Calculated properties

1. cubic BAs [F-43m, No. 216]: r2SCAN a 4.787 Å [measured: a = 4.777 Å]